DFT results

native-oxide model for ruthenium consisting of a disordered RuO₂ layer on Ru(0001) with 3.8 OH per square nanometre, reaction O-H* + Hf(NMe2)4 → O-Hf(NMe2)3* + HNMe2 (Hf(NMe2)4 = tetrakis(dimethylamido)hafnium) at a full inhibitor layer of (dimethylamino)trimethylsilane (bound by SiMe3(NMe2) + H* → SiC3H9* + C2H7N; 2.5 per nm²), surface cell area 1.57 nm², p = 10 Pa / transition-state theory on r2SCAN+rVV10 (remark: not checked against measurements; a surface atom is drawn up, over an unknown barrier; one patch of a glass that a learned potential made; the separated products may be too high; with estimated vibrations) / Arrhenius-form activation energy for release of the gaseous product from the surface at 250 °C 0.68 eV / log10 of the pre-exponential factor for product desorption in s⁻¹ at 250 °C 18.7 / log10(k_des/s⁻¹) of the gaseous product at 250 °C 12.1
gas-phase reaction Si(CH3)3(OCH3) + SiH3OH → Si(CH3)3(OSiH3) + CH3OH, second reactant: a molecular model of a lone silanol, in its smallest model; surface modeled: silica / transition-state theory with Eckart tunneling on CCSD(T)//ωB97X-D3(BJ) (remark: not checked against measurements) / log₁₀[k∞(100 °C)/(cm³ molec⁻¹ s⁻¹)] -30.6 / log₁₀[k∞(200 °C)/(cm³ molec⁻¹ s⁻¹)] -27.4 / log₁₀[k∞(300 °C)/(cm³ molec⁻¹ s⁻¹)] -25.3 / log₁₀[k∞(400 °C)/(cm³ molec⁻¹ s⁻¹)] -23.9
Mo(NMe2)4 adsorbed on amorphous SiO2 with 4.1 F per nm², coverage 0.69 per nm², reacted: 1 of its N on 1 Si, its Mo on 2 O, inserted into a surface bond, and in the surface 1 Si-O bond opened / RPBE-D3//r2SCAN+rVV10 (remark: not checked against measurements; one small patch, and a learned potential made the glass; the surface is metastable, as it has a lower form; other products may be lower) / ΔE_ads, reactive, from the gas phase (exothermic < 0) -0.67 eV
RuAl (ruthenium monoaluminide) (Pm3̄m, cubic), Ge-on-Ru substitution / r²SCAN (remark: not checked against measurements) / Ge impurity formation energy, referenced to bulk Ge and bulk Ru 0.87 eV
the gas-phase dissociation InOF → InF + O / CCSD(T)//ωB97X-D3(BJ) (remark: not checked against measurements) / bond strength (BDE, 0 K) 2.03 eV
surface reaction SiHCH₂CHCH₂_ads → CH₂CHCH₂_ads + SiH_ads at the Co/Si-terminated (100) surface of CoSi / rev-vdW-DF2 / r(C···Si) of the scissile bond in the transition structure 2.28 Å / ν_imag of the transition state (magnitude, slab frozen) 177 1/cm / q_Bader(ads) at the TS -0.23 e / zero-point energy contribution to the forward activation barrier -0.02 eV
reaction Al(CH2CHCH2)(N(CH3)2)2* → Al(CH2CHCH2)(N(CH3)2)* + N(CH3)2* on Al/Rh-terminated RhAl(110) / harmonic transition-state theory on rev-vdW-DF2 (remark: this method missed its lab check on barriers) / log10 k_fwd (s⁻¹) at 200 °C 5.0 / log10 k_fwd (s⁻¹) at 300 °C 6.7 / log10 k_fwd (s⁻¹) at 400 °C 7.8 / log10 of the backward rate constant in site⁻¹ s⁻¹ at 300 °C and unit coverages 7.3 / log10 of the probability of reaction per surface impingement from the gas at 300 °C 0.0
the reaction AlH* → Al* + H* on Al/Ni-terminated NiAl(110) / harmonic transition-state theory on RPBE//rev-vdW-DF2 / log10 k_fwd (s⁻¹) at 200 °C 5.9 / log10 k_fwd (s⁻¹) at 300 °C 7.2 / log10 k_fwd (s⁻¹) at 400 °C 8.1 / log10 of the backward rate constant in site⁻¹ s⁻¹ at 300 °C and unit coverages 11.0
the gas-phase dissociation Si(O)Me → SiO + CH3 / PBE0-D3(BJ)//ωB97X-D3(BJ) (remark: not checked against measurements) / bond strength (BDE, 0 K) 1.14 eV
ferroelectric orthorhombic hafnium dioxide, C-on-O substitution adjacent to a Ta-on-Hf substitution, charge -1, at a 4-fold site of O, C1 symmetry, local vibrational mode: the only one, mainly a stretch of Ta-C / r²SCAN (remark: its lab check passed, but had no case like this) / ¹²C→¹³C isotope shift of the harmonic frequency for the defect's C atom -32.0 1/cm
gaseous MoSCl⁻, quintet, anion of: chlorosulfidomolybdenum / B2GP-PLYP-D3(BJ)//ωB97X-D3(BJ) / E(triplet) − E(quintet) 0.15 eV
SiC (carborundum) (P6₃mc, hexagonal), (4,2) stacking fault on (0001), 4H polytype, Zhdanov notation read towards the Si face / r²SCAN (remark: not checked against measurements) / fault energy per unit area -1.4 mJ/m²
gas-phase reaction Al(CH3CH(CH2)CH3)2(acac) → Al(CH3CH(CH2)CH3)(acac) + CH3CH(CH2)CH3, acac: acetylacetonate / r2SCAN-D4//PBE0-D3(BJ) (remark: not checked against measurements) / ΔH_rxn at 298 K 287.4 kJ mol⁻¹
amorphous oxide of In and Zn in the atomic ratio 1:3, O atom (bonded to 4 Zn; 3.09 Å from the defect) at an O vacancy (charge 0; the missing O was bonded to 2 In and 1 Zn; nearest metals Zn at 1.6 Å, In at 1.9 Å, In at 2.3 Å, Zn at 2.7 Å and Zn at 3.1 Å) / r²SCAN (remark: such values missed their lab check; a learned potential made the glass; it may ionize in a larger cell) / nuclear quadrupole coupling constant C_Q of ¹⁷O 1.60 MHz / EFG tensor asymmetry 0.52
Mo₂N (dimolybdenum nitride) (I4₁/amd, tetragonal), after r2SCAN structural relaxation / HSE06 + Boltzmann transport with a constant relaxation time (remark: the same calculation in r2SCAN missed its lab check on Hall coefficients for a constant mean free path; the lattice has imaginary phonons at 295 K in one or more functionals) / ordinary Hall effect (OHE) coefficient in a weak a-axis magnetic field at 295 K (negative for electrons) -1.00 ×10⁻¹⁰ m³/C / normal Hall coefficient at 295 K in a weak magnetic field parallel to c (negative for n-type conduction) -1.26 ×10⁻¹⁰ m³/C / directionally averaged low-field Hall coefficient R0 at T = 295 K -1.09 ×10⁻¹⁰ m³/C
2H-molybdenum(IV) selenide, F in an interstitial position, each chemical potential set to the energy per atom of the pure element / HSE06 (remark: a lower state may be missing; not checked against measurements) / ΔHf (EF = E_VBM + Eg/2) -0.98 eV / lowest-formation-energy charge state at midgap -1 e / formation energy at the VBM for charge state -1 -0.28 eV
the gas-phase dissociative ionization e⁻ + CoI(CO) → Co(CO)⁺ + I + 2 e⁻ / PBE0-D3(BJ)//ωB97X-D3(BJ) (remark: not checked against measurements) / thermochemical threshold at 0 K 10.38 eV
clean Cu(111), reaction ethanedithiol → C2H5S2* + H* (by S-H scission; ethanedithiol = 1,2-ethanedithiol), in-plane cell area 0.88 nm² / RPBE//r2SCAN+rVV10 (remark: r2SCAN+rVV10 missed its lab check on barriers) / Ea from the adsorbed state 0.42 eV / energy of the transition state with respect to the separated reactants 0.71 eV
amorphous Ga-Zn oxide (Ga:Zn = 5:1), O atom (bonded to 3 Ga; 2.85 Å from the defect) at an O vacancy holding two H (charge 0; as two H on metals; the missing O was bonded to 3 Ga; nearest metals Ga at 1.6 Å, Ga at 2.0 Å, Ga at 2.1 Å, Ga at 3.5 Å and Ga at 3.5 Å) / r²SCAN (remark: not checked against measurements; a learned potential made the glass; with the core hole its sign may differ) / initial-state oxygen 1s core-electron binding energy minus its mean value in the film without defects 0.65 eV / defect-induced initial-state shift in the O 1s binding energy of the same atom 0.06 eV
amorphous InGaZnO4 (cooled at 270 K/ps), Zn atom (bonded to 4 O at 1.93 to 2.01 Å), defect-free, quenched sample 8 / HSE06 on r2SCAN geometries (remark: such values missed their lab check; a learned potential made the glass) / ⁶⁷Zn quadrupole coupling constant (C_Q) 23.2 MHz
bare (100) surface of TiN, ordered monolayer of the thiol C12H10S (R-SH → RS* + ½ H2, R = biphenyl-4-yl), molecules packed at 4.48 per nm², 2 to a cell / r2SCAN+rVV10 on rev-vdW-DF2 geometries (remark: this kind of calculation missed its lab check; such changes were mostly too negative) / work function shift ΔΦ on coating 0.84 eV
substrate-free ZrO₂ film with a thickness of 4 cation layers, cut parallel to the (111) plane of the polar Pca21 crystal, without surface passivation, polar axis along [001] / r2SCAN+rVV10 (remark: not checked against measurements) / layer-averaged cation Bader charge (cation layer 1, numbered from the positive face of the polarisation) 2.63 e / layer-averaged cation Bader charge (cation layer 2, numbered from the positive face of the polarisation) 2.68 e / layer-averaged cation Bader charge (cation layer 3, numbered from the positive face of the polarisation) 2.68 e / layer-averaged cation Bader charge (cation layer 4, numbered from the positive face of the polarisation) 2.65 e
amorphous InGaZnO_x (In/Ga/Zn molar ratio 4/1/1), O atom (bonded to 2 In and 1 Zn at 1.94 to 2.08 Å), defect-free, melt-quenched sample 2 / HSE06 on r2SCAN geometries (remark: such values missed their lab check; a learned potential made the glass) / nuclear quadrupole coupling constant C_Q of ¹⁷O 5.19 MHz
clean Mo(110), reaction MoCl5 → MoCl4* + Cl*, in-plane cell area 1.12 nm² / optB88-vdW//r2SCAN+rVV10 (remark: not checked against measurements) / ΔE, separated reactants → adsorbed products -6.85 eV